Computed values

PBEsol ΔSCF on r2SCAN+rVV10 geometries run on bare NiAl(110), N atom (bonded to 2 C and Ti; one of 2 alike) of intact adsorbed Ti(NMe2)4, coverage 1.08 per nm² (remark: its lab check passed, but had no case like this; the hole is probably overscreened in this small cell) finished: core-level N 1s binding energy (from the Fermi level, calibrated to one measured line) = 398.39 eV